{"formula": "Cu(111) (clean) vs. a-SiO2 (4.1 OH nm⁻²)", "case": "initial uptake of (tert-butylimido)tris(dimethylamido)tantalum with no inhibitor, gas-phase precursor at a pressure of 10 Pa", "xc": "transition-state theory on optB88-vdW//r2SCAN+rVV10 (no better than guessing on published processes)", "remark": "r2SCAN+rVV10 missed its lab check on sticking probabilities; first steps on ideal surfaces, not a film's selectivity; one patch of a glass that a learned potential made; the slab has a lower form; this approach missed its lab check on selectivity; uptake on Cu(111) may be too high", "lg of the substrate-to-substrate uptake rate ratio, Cu(111) divided by SiO2, T = 150 °C": -0.7}